compound, space group, method, result, experimental value
trigonal AgAsSe₂, P3m1, r2SCAN shifted to the HSE06 gap + SOC, static index of refraction (electronic only) 3.84; high-frequency dielectric constant 14.8; refractive index at a wavelength of 589 nm 3.40; Δn (long-wavelength limit) 0.909; birefringence at 589 nm 0.300; lowest photon energy with direct absorption coefficient α_dir ≥ 1 μm⁻¹ 0.51 eV, -
triclinic Fe₂P₂O₇, P-1, r2SCAN+U shifted to the HSE06 gap, static index of refraction (electronic only) 1.72; high-frequency dielectric constant 2.98; refractive index at a wavelength of 589 nm 1.74; Δn (long-wavelength limit) 0.029; birefringence at 589 nm 0.032; Abbe's number 55, -
Pb2CdSnCl8, P2/m, r2SCAN shifted to the HSE06 gap + SOC, static index of refraction (electronic only) 2.06; high-frequency dielectric constant 4.23; refractive index at a wavelength of 589 nm 2.15; Δn (long-wavelength limit) 0.038; birefringence at 589 nm 0.029; Abbe's number 14, -
monoclinic Li₂Tl₃InBr₆, C2/m, r2SCAN+rVV10 shifted to the HSE06 gap, static index of refraction (electronic only) 2.20; high-frequency dielectric constant 4.83; refractive index at a wavelength of 589 nm 2.35; Δn (long-wavelength limit) 0.046; birefringence at 589 nm 0.069; lowest photon energy with direct absorption coefficient α_dir ≥ 1 μm⁻¹ 2.49 eV, -
cubic Rb₂AgRhF₆, Fm-3m, r2SCAN shifted to the HSE06 gap, static index of refraction (electronic only) 1.69; high-frequency dielectric constant 2.87; refractive index at a wavelength of 589 nm 1.74; Abbe's number 22; lowest photon energy with direct absorption coefficient α_dir ≥ 1 μm⁻¹ 4.60 eV; calculated absorption threshold measured from the band-gap energy 0.79 eV, -
triclinic ordered KBiSe₀.₅S₁.₅, P1, r2SCAN+rVV10 shifted to the HSE06 gap, static index of refraction (electronic only) 2.59; high-frequency dielectric constant 6.70; refractive index at a wavelength of 589 nm 3.12; Δn (long-wavelength limit) 0.421; birefringence at 589 nm 0.973; lowest photon energy with direct absorption coefficient α_dir ≥ 1 μm⁻¹ 2.09 eV, -
Al2CO, I-42d, r2SCAN shifted to the HSE06 gap, static index of refraction (electronic only) 2.21; high-frequency dielectric constant 4.89; refractive index at a wavelength of 589 nm 2.30; Δn (long-wavelength limit) 0.033; birefringence at 589 nm 0.044; Abbe's number 19, "Al2CO (hexagonal, P63mc): refractive index = 2.11 (at 589 nm, in the basal plane)"
monoclinic C₁₀H₁₄GeN₆O₄, C2/c, r2SCAN+rVV10 shifted to the HSE06 gap, static index of refraction (electronic only) 1.74; high-frequency dielectric constant 3.02; refractive index at a wavelength of 589 nm 1.78; Δn (long-wavelength limit) 0.259; birefringence at 589 nm 0.282; Abbe's number 21, -
rhombohedral Mn₃W(PO₄)₆, R3, r2SCAN+U shifted to the HSE06 gap, static index of refraction (electronic only) 1.99; high-frequency dielectric constant 3.96; refractive index at a wavelength of 589 nm 2.09; Δn (long-wavelength limit) 0.010; birefringence at 589 nm 0.012; Abbe's number 11, -
rhombohedral Li₂SrPbBr₆, R3, r2SCAN shifted to the HSE06 gap + SOC, static index of refraction (electronic only) 1.96; high-frequency dielectric constant 3.85; refractive index at a wavelength of 589 nm 2.04; Δn (long-wavelength limit) 0.044; birefringence at 589 nm 0.053; Abbe's number 17, -
rhombohedral RbInI₂, R-3m, r2SCAN+rVV10 shifted to the HSE06 gap, static index of refraction (electronic only) 2.05; high-frequency dielectric constant 4.22; refractive index at a wavelength of 589 nm 2.17; Δn (long-wavelength limit) 0.022; birefringence at 589 nm 0.025; Abbe's number 12, -
monoclinic ordered PbBr₁.₅Cl₀.₅, C2/m, r2SCAN+rVV10 shifted to the HSE06 gap, static index of refraction (electronic only) 2.16; high-frequency dielectric constant 4.67; refractive index at a wavelength of 589 nm 2.26; Δn (long-wavelength limit) 0.065; birefringence at 589 nm 0.075; Abbe's number 17, -
monoclinic K₂Pb₂Te₂Se, C2/m, r2SCAN shifted to the HSE06 gap + SOC, static index of refraction (electronic only) 3.03; high-frequency dielectric constant 9.20; refractive index at a wavelength of 589 nm 2.96; Δn (long-wavelength limit) 0.909; birefringence at 589 nm 0.499; lowest photon energy with direct absorption coefficient α_dir ≥ 1 μm⁻¹ 0.91 eV, -
monoclinic HfF₄, P2₁/c, r2SCAN shifted to the HSE06 gap, static index of refraction (electronic only) 1.59; high-frequency dielectric constant 2.53; refractive index at a wavelength of 589 nm 1.60; Δn (long-wavelength limit) 0.015; birefringence at 589 nm 0.016; Abbe's number 92, HfF4 (C2/c): size of the birefringence = 0.04 (at 589 nm)
triclinic CaV₄O₄(PO₄)₄, P-1, r2SCAN+U shifted to the HSE06 gap, static index of refraction (electronic only) 2.33; high-frequency dielectric constant 5.43; refractive index at a wavelength of 589 nm 1.93; Δn (long-wavelength limit) 0.641; birefringence at 589 nm 1.767; lowest photon energy with direct absorption coefficient α_dir ≥ 1 μm⁻¹ 1.67 eV, -
monoclinic Fe₂O₂(TeO₃), P2₁/c, r2SCAN+U shifted to the HSE06 gap, static index of refraction (electronic only) 2.20; high-frequency dielectric constant 4.83; refractive index at a wavelength of 589 nm 2.30; Δn (long-wavelength limit) 0.058; birefringence at 589 nm 0.059; Abbe's number 15, -
Ba2WF8, C2/m, r2SCAN+U shifted to the HSE06 gap, static index of refraction (electronic only) 1.54; high-frequency dielectric constant 2.37; refractive index at a wavelength of 589 nm 1.55; Δn (long-wavelength limit) 0.039; birefringence at 589 nm 0.044; lowest photon energy with direct absorption coefficient α_dir ≥ 1 μm⁻¹ 5.45 eV, -
triclinic C₁₇H₁₈BrO₂P, P-1, r2SCAN+rVV10 shifted to the HSE06 gap, static index of refraction (electronic only) 1.77; high-frequency dielectric constant 3.14; refractive index at a wavelength of 589 nm 1.81; Δn (long-wavelength limit) 0.132; birefringence at 589 nm 0.149; Abbe's number 27, -
CsGd2CuS4, Cmcm, r2SCAN+rVV10 shifted to the HSE06 gap, static index of refraction (electronic only) 2.42; high-frequency dielectric constant 5.84; refractive index at a wavelength of 589 nm 2.60; Δn (long-wavelength limit) 0.132; birefringence at 589 nm 0.200; lowest photon energy with direct absorption coefficient α_dir ≥ 1 μm⁻¹ 2.80 eV, -
K6H3ClF2, C2/m, r2SCAN shifted to the HSE06 gap, static index of refraction (electronic only) 1.52; high-frequency dielectric constant 2.30; refractive index at a wavelength of 589 nm 1.54; Δn (long-wavelength limit) 0.007; birefringence at 589 nm 0.009; Abbe's number 29, -
MnGe(SO4)3, R3c, r2SCAN+U shifted to the HSE06 gap, static index of refraction (electronic only) 1.63; high-frequency dielectric constant 2.67; refractive index at a wavelength of 589 nm 1.65; Δn (long-wavelength limit) 0.002; birefringence at 589 nm 0.002; Abbe's number 60, -
TiTcPtAl, F-43m, r2SCAN shifted to the HSE06 gap, static index of refraction (electronic only) 5.34; high-frequency dielectric constant 28.5; refractive index at a wavelength of 589 nm 5.79; lowest photon energy with direct absorption coefficient α_dir ≥ 1 μm⁻¹ 0.72 eV; calculated absorption threshold measured from the band-gap energy 0.00 eV; lowest photon energy with direct absorption coefficient α_dir ≥ 10 μm⁻¹ 1.14 eV, -
RbLiHgF6, P312, r2SCAN shifted to the HSE06 gap, static index of refraction (electronic only) 1.71; high-frequency dielectric constant 2.93; refractive index at a wavelength of 589 nm 1.83; Δn (long-wavelength limit) 0.077; birefringence at 589 nm 0.109; lowest photon energy with direct absorption coefficient α_dir ≥ 1 μm⁻¹ 3.17 eV, -
triclinic Ca(H₂PO₄)₂·H₂O, P-1, r2SCAN+rVV10 shifted to the HSE06 gap, static index of refraction (electronic only) 1.53; high-frequency dielectric constant 2.34; refractive index at a wavelength of 589 nm 1.54; Δn (long-wavelength limit) 0.037; birefringence at 589 nm 0.038; Abbe's number 88, refractive index = 1.5292
trigonal CdNi₂Cl₆, P-31m, r2SCAN+U+rVV10 shifted to the HSE06 gap, static index of refraction (electronic only) 1.88; high-frequency dielectric constant 3.54; refractive index at a wavelength of 589 nm 1.92; Δn (long-wavelength limit) 0.062; birefringence at 589 nm 0.068; Abbe's number 34, -
orthorhombic Dy₃GaS₆, Cmc2₁, r2SCAN shifted to the HSE06 gap, static index of refraction (electronic only) 2.43; high-frequency dielectric constant 5.89; refractive index at a wavelength of 589 nm 2.55; Δn (long-wavelength limit) 0.050; birefringence at 589 nm 0.057; Abbe's number 15, -
orthorhombic RbHo₂Cu₃S₅, Cmcm, r2SCAN shifted to the HSE06 gap, static index of refraction (electronic only) 2.56; high-frequency dielectric constant 6.58; refractive index at a wavelength of 589 nm 2.79; Δn (long-wavelength limit) 0.090; birefringence at 589 nm 0.132; lowest photon energy with direct absorption coefficient α_dir ≥ 1 μm⁻¹ 2.78 eV, -
trigonal Li₂EuSiO₄, P3₁21, r2SCAN shifted to the HSE06 gap, static index of refraction (electronic only) 1.75; high-frequency dielectric constant 3.05; refractive index at a wavelength of 589 nm 1.80; Δn (long-wavelength limit) 0.012; birefringence at 589 nm 0.028; lowest photon energy with direct absorption coefficient α_dir ≥ 1 μm⁻¹ 2.54 eV, -
RaCeO3, Imma, r2SCAN shifted to the HSE06 gap + SOC, static index of refraction (electronic only) 2.07; high-frequency dielectric constant 4.28; refractive index at a wavelength of 589 nm 2.13; Δn (long-wavelength limit) 0.015; birefringence at 589 nm 0.016; Abbe's number 25, -
cubic Rb₆SbO₅Cl, F-43m, r2SCAN+rVV10 shifted to the HSE06 gap, static index of refraction (electronic only) 1.62; high-frequency dielectric constant 2.61; refractive index at a wavelength of 589 nm 1.67; lowest photon energy with direct absorption coefficient α_dir ≥ 1 μm⁻¹ 2.52 eV; calculated absorption threshold measured from the band-gap energy 0.08 eV; lowest photon energy with direct absorption coefficient α_dir ≥ 10 μm⁻¹ 4.28 eV, -
Sr2CaBiN, P4/mmm, r2SCAN+rVV10 shifted to the HSE06 gap, static index of refraction (electronic only) 3.05; high-frequency dielectric constant 9.32; refractive index at a wavelength of 589 nm 3.54; Δn (long-wavelength limit) 0.194; birefringence at 589 nm 0.127; lowest photon energy with direct absorption coefficient α_dir ≥ 1 μm⁻¹ 0.69 eV, -
triclinic ordered Ba₀.₅Ca₀.₅O₂, P-1, r2SCAN shifted to the HSE06 gap, static index of refraction (electronic only) 1.77; high-frequency dielectric constant 3.14; refractive index at a wavelength of 589 nm 1.80; Δn (long-wavelength limit) 0.146; birefringence at 589 nm 0.156; Abbe's number 44, -